DFT results

According to HSE06+D3, Zr<sub>2</sub>O<sub>2</sub>TeS (Imma, no. 74) has an atomic volume of 18.5 Å3/atom.